Calculated properties

Zr3BN (R32) (on the lattice of Zr3CN) was studied in HSE12, where its electronic density of states near the Fermi level (within about 0.2 eV) equals 0.344 states/eV per atom.
Within HSE06 hybrid DFT, tetragonal MgNb2Si2 (P4/mbm, No. 127) is found to have an electronic density of states near the Fermi level (within about 0.2 eV) of 0.452 states/eV per atom.
tetragonal YFe2GeSi (I4mm, No. 107) ((001) biaxial strain, ε = +0.75%) was studied in GGA-PBEsol, where its electronic density of states near the Fermi level (within about 0.2 eV) equals 0.947 states/eV per atom, its maximum local spin moment equals 0.000 μ_B, its strain-induced change in total energy equals 0.883 meV/atom and its mean in-plane stress (negative in compression) equals 1.471 GPa.
Within GGA-PBEsol, tetragonal Ti4C3N (P4/mmm, No. 123) is found to have an electronic density of states near the Fermi level (within about 0.2 eV) of 0.239 states/eV per atom, an isotropic shear modulus μ (Hill approximation) of 203.3 GPa, a Young's modulus E in the Hill approximation of 490.1 GPa, a C12 of 159.1 GPa, a C13 of 137.1 GPa and a C44 of 197.9 GPa.
tetragonal Rh3Cu (P4/mmm, No. 123) was studied in MGGAC, where its electronic density of states near the Fermi level (within about 0.2 eV) equals 0.981 states/eV per atom and its average v_F equals 3.989 10⁵ m/s.
monoclinic Au2PdCuIn2 (C2, No. 5) was studied in AM05, where its electronic density of states near the Fermi level (within about 0.2 eV) equals 0.414 states/eV per atom.
Within GGA-PBEsol, cubic NaBi2 (Fd-3m, No. 227) (remark: doubtful) is found to have an electronic density of states near the Fermi level (within about 0.2 eV) of 0.630 states/eV per atom.
rhombohedral BaLuTe2 (R-3m, No. 166) was studied in HSE06 hybrid DFT, where its electronic density of states near the Fermi level (within about 0.2 eV) equals 0.404 states/eV per atom and its average v_F equals 6.272 10⁵ m/s.
NiSn (P63/mmc) (+1.5% uniaxial strain along [0001]) was studied in WC, where its electronic density of states near the Fermi level (within about 0.2 eV) equals 0.529 states/eV per atom and its average v_F equals 6.840 10⁵ m/s.
rhombohedral V2WTi2 (R-3m, No. 166) was studied in GGA-PBEsol, where its electronic density of states near the Fermi level (within about 0.2 eV) equals 1.459 states/eV per atom, its isotropic shear modulus μ (Hill approximation) equals 39.75 GPa, its Young's modulus E in the Hill approximation equals 111.2 GPa, its C11 equals 242.4 GPa, its C12 equals 139.2 GPa and its C13 equals 168.7 GPa.
Ni2B (I4/mcm) (+2% biaxial strain in the (001) plane, other dimensions held) was studied in rev-vdW-DF2, where its electronic density of states near the Fermi level (within about 0.2 eV) equals 0.661 states/eV per atom.
Within LAK, orthorhombic Cu2SnTe3 (Imm2, No. 44) ((001) biaxial strain, ε = -1.6%) is found to have an electronic density of states near the Fermi level (within about 0.2 eV) of 0.064 states/eV per atom.
Within DFT-LDA, beta-Nb2N (P-31m) is found to have an electronic density of states near the Fermi level (within about 0.2 eV) of 0.384 states/eV per atom.
tetragonal Rh5Ni (P4/mmm, No. 123) (ε_[001] = +1%, uniaxial) was studied in r2SCAN meta-GGA, where its electronic density of states near the Fermi level (within about 0.2 eV) equals 1.364 states/eV per atom, its strain-induced change in total energy equals 1.138 meV/atom and its uniaxial stress σ (positive in tension) equals 2.522 GPa.
Within DFT-LDA, tetragonal ScAg5Si (P4/mmm, No. 123) (at the lattice parameters of ScPt5Si) is found to have an electronic density of states near the Fermi level (within about 0.2 eV) of 0.562 states/eV per atom.
tetragonal LaPtIn3 (I4mm, No. 107) ((001) biaxial strain, ε = +2%) was studied in DFT-LDA, where its electronic density of states near the Fermi level (within about 0.2 eV) equals 0.501 states/eV per atom.